{"formula": "clean (2×2)-reconstructed InP(111)A surface", "case": "neutral As atom on P's site, slab model with a 1.80 nm² lateral cell", "xc": "r2SCAN+rVV10", "mean length of the As atom's bonds to the host (in the second atomic layer (a fourfold site)) [Å]": 2.67, "mean length of the As atom's bonds to the host (in the second atomic layer (a threefold site)) [Å]": 2.62, "mean As-host bond length, fourth atomic layer [Å]": 2.64, "average bond length between an As atom in the sixth atomic layer and its host neighbors [Å]": 2.62}